Calculated properties

Ca2IrPd3Ga4 [P-4m2] | PBEsol | density of states within about 0.4 eV of the Fermi energy: 0.428 states/eV per atom
orthorhombic CsAgF3 [No. 65] | r2SCAN+SOC | density of states within about 0.4 eV of the Fermi energy: 0.270 states/eV per atom
orthorhombic Au2Cu3Zn3 [No. 47], neutral C_i, 32-atom supercell | PBEsol | density of states within about 0.4 eV of the Fermi energy: 0.281 states/eV per atom
tetragonal CaPtZnAl2 [No. 107], Mg_Zn, 1 of 9 replaced | HSE06 | density of states within about 0.4 eV of the Fermi energy: 0.421 states/eV per atom
orthorhombic RuNiGaAl [No. 47] | r2SCAN+SOC | density of states within about 0.4 eV of the Fermi energy: 0.300 states/eV per atom
monoclinic W3SnS4Se4 [No. 6], neutral Sn_W (next to 1 S and 5 Se), 24-atom supercell | HSE06 | density of states within about 0.4 eV of the Fermi energy: 0.284 states/eV per atom
tetragonal CaMg8 [No. 139], Li_Mg (next to 1 Ca and 11 Mg), 1 of 24 replaced | HSE06 | density of states within about 0.4 eV of the Fermi energy: 0.418 states/eV per atom
tetragonal Y4ScSe4 [No. 87] | vdW-DF3-opt1 | density of states within about 0.4 eV of the Fermi energy: 0.664 states/eV per atom
tetragonal Au2Zn2In [No. 139], neutral V_In, 25-atom supercell | HSE06 | density of states within about 0.4 eV of the Fermi energy: 0.264 states/eV per atom
orthorhombic Au4In3Sb [No. 25], Hg_Au (next to 2 Au, 3 In and 4 Sb), 12.5% Hg substitution | WC (remark: doubtful) | density of states within about 0.4 eV of the Fermi energy: 0.375 states/eV per atom
tetragonal PuPb2 [No. 141], neutral Pu_i, 24-atom supercell | PBEsol | density of states within about 0.4 eV of the Fermi energy: 2.394 states/eV per atom | electron spin polarization in an energy window around E_F: 76.54 % | total spin moment per cell: 50.61 μ_B | highest spin moment of any atom: 5.284 μ_B
LaAg4Sn [F-43m] | PBEsol | density of states within about 0.4 eV of the Fermi energy: 0.494 states/eV per atom
orthorhombic SnSi3CGe3 [No. 25] | r2SCAN | density of states within about 0.4 eV of the Fermi energy: 0.117 states/eV per atom
orthorhombic PdCu5 [No. 65], Pt_Cu (site 1 of 3), 1 of 30 replaced | r2SCAN | density of states within about 0.4 eV of the Fermi energy: 0.311 states/eV per atom
Co2AgAl4 [R-3m], neutral Ag vacancy, 28-atom cell | r2SCAN | density of states within about 0.4 eV of the Fermi energy: 0.474 states/eV per atom | electron spin polarization in an energy window around E_F: -29.63 % | total spin moment per cell: 7.54 μ_B | highest spin moment of any atom: 1.107 μ_B
monoclinic MgCoZn12 [No. 12] | HSE06 | density of states within about 0.4 eV of the Fermi energy: 0.206 states/eV per atom
orthorhombic SrMg5In2 [No. 71] | PBEsol (remark: doubtful: it relaxed to a cell whose proportions differ from the given one's by over 8%) | density of states within about 0.4 eV of the Fermi energy: 0.401 states/eV per atom
Pd5AuIn6 [P2/m] | r2SCAN+SOC | density of states within about 0.4 eV of the Fermi energy: 0.312 states/eV per atom
hexagonal Hf4InGeN2 [No. 187], neutral V_N, 32-atom supercell | vdW-DF3-opt2 | density of states within about 0.4 eV of the Fermi energy: 0.455 states/eV per atom
tetragonal Co5Sn7 [No. 107], Ru_Co (9-fold site), 1 of 15 replaced | PBEsol | density of states within about 0.4 eV of the Fermi energy: 0.645 states/eV per atom
monoclinic Ti3C2N [No. 12], Hf_Ti (site 2 of 2), 1 of 15 replaced | HSE06 | density of states within about 0.4 eV of the Fermi energy: 0.199 states/eV per atom
trigonal LaSc2NO2 [No. 164], neutral V_N, 24-atom supercell | LDA | density of states within about 0.4 eV of the Fermi energy: 0.350 states/eV per atom
trigonal ZrCuSn [No. 157], neutral Cu_Zr, 27-atom supercell | HSE06 | density of states within about 0.4 eV of the Fermi energy: 0.324 states/eV per atom
orthorhombic TiVMo2Pd2 [No. 74] | r2SCAN+SOC | density of states within about 0.4 eV of the Fermi energy: 0.634 states/eV per atom | formation energy referenced to the P4/nmm phases of VMoPd and TiMoPd: -9.198 meV per atom